According to DFT (r2SCAN), a self-trapped electron in Bi3Al5O12 [Ia-3d] has a trapping energy of 0.66 eV, an energy level below the conduction band minimum of 1.89 eV, a lattice deformation energy of 1.23 eV and an activation energy for hopping of 0.14 eV.
According to DFT (r2SCAN), the Cl–H complex (Cl<sub>O</sub>–H<sub>i</sub>) in α-Al<sub>2</sub>O<sub>3</sub> [R-3c] has a (2+/0) transition level above the valence band of 4.33 eV.
At the r²SCAN+rVV10 level, a (110) slab of Ag<sub>2</sub>GeTe<sub>2</sub>Se [Cmc2<sub>1</sub>] (top layer GeTeSe, then Ag) shows a surface energy per unit area of 0.32 J/m^2.
According to DFT (r2SCAN), the (111) surface plane of perovskite-type PrRh₃B (terminated by B over PrRh₃) has a work function Φ of 4.40 eV.
At the r²SCAN+rVV10 level, the (001) surface of Ba2ZnS3 [Pnma] (ending in Ba over S) shows a Δz of surface Ba (positive away from the slab center) of -0.41 angstrom.
According to r²SCAN with HSE06 band edges, antisite Zn on the Cu sublattice in Zn<sub>2</sub>CuCa<sub>2</sub>P<sub>3</sub> [P6<sub>3</sub>/mmc] (growth conditions most conducive to defect formation) has a defect formation energy at mid-gap of 0.58 eV.
At the DFT (r2SCAN) level, a (131) slab of Mg<sub>5</sub>CuO<sub>6</sub> [C2/m] (top layer Mg5CuO6, then Mg5CuO6, from the bulk band edges) shows an E<sub>vac</sub> − E<sub>VBM</sub> of 4.08 eV.
According to DFT (r2SCAN), a (0001) slab of InSc<sub>2</sub> [P6<sub>3</sub>/mmc] (top layer ScIn, then Sc) has a work function Φ of 3.88 eV.
At the DFT (r2SCAN) level, a statistically disordered mixed crystal of LaIn<sub>0.875</sub>Sc<sub>0.125</sub>O<sub>3</sub> [Pnma] shows an E<sub>form</sub> of -2.93 eV per atom.
According to hybrid DFT (HSE06), a (110) slab of CsSbF<sub>4</sub> [Pbam] (top layer Cs, then F, from the bulk band edges) has an E<sub>vac</sub> − E<sub>VBM</sub> of 6.56 eV.
According to r²SCAN with HSE06 band edges, RuPS [P2<sub>1</sub>/c] has a p-type pinning energy E<sub>pin</sub>(p) − E<sub>VBM</sub> of 0.54 eV and an n-type Fermi-level limit below the conduction band edge of 0.17 eV.
At the DFT (r2SCAN) level, the (112) surface of Pd5GaAs [P4/mmm] (ending in 2 Pd over PdGaAs) shows a surface energy per unit area of 1.29 J/m^2.
At the DFT (r2SCAN) level, the (001) surface of TiMoCu [P4/nmm] (ending in Cu over Cu and, on the other side, ending in Ti over Mo) shows a mean surface energy γ of 2.17 J/m^2 and an average isotropic surface stress (positive = tensile) of 1.4 N/m.
At the DD-RSH-CAM level, a S monovacancy in ordered WSe<sub>0.5</sub>S<sub>1.5</sub> [Pm] (Wyckoff position 1b at (0.33, 0.5, 0.24)) shows an acceptor ionization energy (0/-) of 1.07 eV and a (0/-) acceptor level below the conduction band of 0.50 eV.
According to r²SCAN with HSE06 band edges, an Al-for-Zn substitution in TaZn<sub>2</sub>N<sub>3</sub> [Cmc2<sub>1</sub>] (equilibrated with the crystal's decomposition phases) has a defect formation energy at mid-gap of 0.03 eV.
At the hybrid DFT (HSE06) level, a (010) slab of MnZn<sub>4</sub>S<sub>5</sub> [Cm] (top layer MnZn4S5, then MnZn4S5, from the bulk band edges) shows an E<sub>vac</sub> − E<sub>VBM</sub> of 6.68 eV.
At the r²SCAN+U level, a (021) slab of RuNiSrO<sub>6</sub> [C2] (top layer O, then 2 O and, on the other side, top layer O, then Ni) shows a mean surface energy γ of 0.68 J/m^2 and an average isotropic surface stress (positive = tensile) of -0.1 N/m.
At the DFT (r2SCAN) level, the (012) surface of La3CuO6 [P2/m] (ending in O over O and LaO) shows a surface energy per unit area of 0.99 J/m^2.
At the r²SCAN+rVV10 with HSE06 band edges level, a Ni-for-In substitution in ordered InAs<sub>0.5</sub>P<sub>0.5</sub> [I-42d] shows an E<sub>ZPL</sub> (hole capture, initial charge -1) of 0.47 eV, an E<sub>rel</sub> (h⁺ capture at q = -1) of 0.15 eV, a mean phonon energy ħω for hole capture at q = -1 of 20 meV, a lower bound on the Huang–Rhys factor S for hole capture in charge state -1 of 7.6, a classical hole capture barrier (q = -1) of 0.17 eV and a free-to-bound emission peak (radiative hole capture, initial q = -1) of 0.32 eV.
At the r²SCAN with HSE06 band edges level, AlAgO<sub>2</sub> [P6<sub>3</sub>/mmc] shows a p-type pinning energy E<sub>pin</sub>(p) − E<sub>VBM</sub> of -0.63 eV and an n-type Fermi-level limit below the conduction band edge of 0.56 eV.
According to r²SCAN with HSE06 band edges, the H interstitial in WLu<sub>6</sub>O<sub>12</sub> [R-3] has an emission linewidth at 300 K for hole capture by the 0 charge state of 0.64 eV.
At the r²SCAN with HSE06 band edges level, a Mg-for-In substitution in cubic InN (equilibrated with the crystal's decomposition phases) shows a defect formation energy at mid-gap of 1.65 eV.
At the PBE0 level, the O–S complex (O<sub>N</sub>–S<sub>N</sub>) in AlN shows a (2+/0) transition level above the valence band of 4.67 eV.
At the DFT (r2SCAN) level, the Al_W–W_Al double antisite in Al<sub>12</sub>W [Im-3] (charge: 0) shows a formation energy of a pair of neighbouring anti-site defects of 1.82 eV.